First-principles data

SiGe3N4O2 (P1)
functional: MS1
remark: doubtful
hole effective mass (harmonic mean over directions): 2.091 m0

LaOH (R-3m)
functional: DFT-PBEsol
formation enthalpy: -2.2 eV/atom

CsHTe (P2₁/m)
functional: DFT-r2SCAN
volumetric mass density: 3.589 g cm⁻³
⟨dNN⟩: 2.263 Å
lattice constant a: 5.207 Å
cell parameter along the b axis: 6.018 Å
c-axis lattice parameter: 7.957 Å
cell angle beta (conventional cell): 103.9 °

In₂Al₃As₂Sb₃ (R3m), (0001)-plane biaxial strain: -3%
functional: DFT-r2SCAN
E_strained − E_unstrained: 21.31 meV atom⁻¹
direction-averaged in-plane stress σip (positive for tension): -4.081 GPa

Ga₃P₂As (P6₃mc)
functional: DFT-r2SCAN
computed bandgap: 1.4 eV

B2 VRu (Pm-3m)
functional: LAK
D(E) averaged from about 0.2 eV below to about 0.2 eV above EF: 1.546 states/eV per atom
average band velocity magnitude at EF: 3.075 10⁵ m/s

Ba₂ZrSnO₆ (Fm-3m)
functional: DFT-r2SCAN
lattice constant a: 8.331 Å
volumetric mass density: 6.668 g cm⁻³
⟨dNN⟩: 2.248 Å
minimum first-shell distance around Sn: 2.071 Å
d_max from Sn to its first coordination shell: 2.071 Å

SrPbF₆ (R-3)
functional: TPSS
formation enthalpy: -2.7 eV/atom

PbZn3Te4 (P-43m)
functional: mBEEF
formation enthalpy: -0.4 eV/atom

Ba₄Li₃AgSb₄ (Imm2)
functional: DFT-r2SCAN
remark: doubtful
static dielectric constant: 19

Ba₂LaNbO₆ (R-3), lattice fixed to that of Ba₂LaBiO₆
functional: DFT (LDA)
computed minimum direct band gap: 3.084 eV

Y₂ScInN₄ (P4/mmm), (001)-plane biaxial strain: +3%
functional: r²SCAN+D3(BJ)
volume: 14 Å³ per atom